Computed values

Task: estimate the LDA result for Bi1 Sb1 Te3 (Immm).
Answer: density of states within about 0.2 eV of the Fermi level 0.675 states/eV per atom

Q: What does PBE give for Li2 O1 Se1 (P-6m2)?
A: The density of states within about 0.2 eV of the Fermi level is 0.151 states/eV per atom.

Q: What does r2SCAN give for Co1 Ni1 Pd2 (Pmm2)?
A: The density of states within about 0.2 eV of the Fermi level is 0.827 states/eV per atom, the mean Fermi velocity is 3.543 10⁵ m/s, the spin polarisation near the Fermi level is -70.86 % and the largest spin moment on one atom is 2.181 μB.

Q: What does PBE give for Ni4Cd3Ge3 (P2/m) (at 10 GPa)?
A: The density of states within about 0.2 eV of the Fermi level is 0.323 states/eV per atom.

Q: What does WC give for C15 Au2Na?
A: The density of states within about 0.2 eV of the Fermi level is 0.228 states/eV per atom.

Q: What does r2SCAN give for Ag4CuAuIn2 (Pmm2) (on the lattice of Ag4CuNiIn2)?
A: The density of states within about 0.2 eV of the Fermi level is 0.285 states/eV per atom.

Task: estimate the PBEsol result for α-Sn (remark: doubtful).
Answer: density of states within about 0.2 eV of the Fermi level 0.068 states/eV per atom

Task: estimate the r2SCAN result for In5 Ir1 La1 (P4/mmm) (biaxial ε_∥ = +1.6%, (001) plane).
Answer: density of states within about 0.2 eV of the Fermi level 0.313 states/eV per atom

Task: estimate the PBE result for La1 O6 V2 Y1 (P-3m1) (spin-paired calculation).
Answer: density of states within about 0.2 eV of the Fermi level 1.197 states/eV per atom

Task: estimate the rSCAN result for Se4 Te2 Ti3 (P-3m1).
Answer: density of states within about 0.2 eV of the Fermi level 0.332 states/eV per atom

Task: estimate the r2SCAN result for C1 Ge1 W2 (R-3m).
Answer: density of states within about 0.2 eV of the Fermi level 0.543 states/eV per atom and mean Fermi velocity 4.632 10⁵ m/s

Task: estimate the PW91 result for Bi1 Fe2 O6 Sb1 (Cm) (remark: doubtful).
Answer: density of states within about 0.2 eV of the Fermi level 0.122 states/eV per atom and spin polarisation near the Fermi level -12.71 %

Q: What does WC give for a two-dimensional crystal of Fe2 S1 Te1 (uniaxially strained in-plane by +4.8%, normal to a shortest lattice vector)?
A: The density of states within about 0.2 eV of the Fermi level is 0.680 states/eV per atom.

Q: What does LAK give for Pd1 Sn1 (Pnma) (biaxial ε_∥ = +1%, (100) plane)?
A: The density of states within about 0.2 eV of the Fermi level is 0.231 states/eV per atom.

Q: What does LDA give for Cl2 Ge1 P2 Si1 (Pmm2)?
A: The density of states within about 0.2 eV of the Fermi level is 0.355 states/eV per atom.

Q: What does PBEsol+D3 give for Au1 Cu3 Sn4 (P2/m)?
A: The density of states within about 0.2 eV of the Fermi level is 0.345 states/eV per atom.

Q: What does GFN1-xTB (tight binding) give for S2 Ti1 (P-3m1) (biaxial ε_∥ = -1.5%, (0001) plane) (remark: doubtful: it relaxed to a cell whose proportions differ from the given one's by over 8%)?
A: The density of states within about 0.2 eV of the Fermi level is 0.310 states/eV per atom, the mean Fermi velocity is 1.037 10⁵ m/s, the energy relative to the unstrained cell is 2.842 meV/atom and the mean in-plane stress, positive in tension is -1.980 GPa.

Q: What does WC give for Ni1 V3 Zr2 (R-3m)?
A: The density of states within about 0.2 eV of the Fermi level is 1.134 states/eV per atom.

Q: What does PBE+D3(BJ) give for As2 Pb1 Si1 (R3m)?
A: The density of states within about 0.2 eV of the Fermi level is 0.153 states/eV per atom and the mean Fermi velocity is 3.732 10⁵ m/s.

Task: estimate the PBE result for Nb3 Pb1 (Pm-3n) (with the lattice vectors of Nb3Al) (remark: doubtful: the average over energy may be far from the value at the Fermi level itself, and can even change the other way).
Answer: density of states within about 0.2 eV of the Fermi level 1.275 states/eV per atom

Task: estimate the PBE result for Bi2RuFeO6 (P4/mmm) (at 8 GPa).
Answer: density of states within about 0.2 eV of the Fermi level 0.609 states/eV per atom, spin polarisation near the Fermi level -41.71 % and largest spin moment on one atom 2.655 μB

Task: estimate the r2SCAN result for Cu3 Ni2 (C2/m) (biaxial ε_∥ = -2.4%, (001) plane) (remark: doubtful).
Answer: density of states within about 0.2 eV of the Fermi level 0.695 states/eV per atom

Task: estimate the rev-vdW-DF2 result for Se4 Ta1 W1 (P-6m2).
Answer: density of states within about 0.2 eV of the Fermi level 0.432 states/eV per atom

Task: estimate the PBEsol result for Al1 Pt3 (Pm-3m) (ε_[110] = -1.5%, uniaxial).
Answer: density of states within about 0.2 eV of the Fermi level 0.646 states/eV per atom, mean Fermi velocity 3.893 10⁵ m/s, energy relative to the unstrained cell 3.616 meV/atom and uniaxial stress, positive in tension -5.104 GPa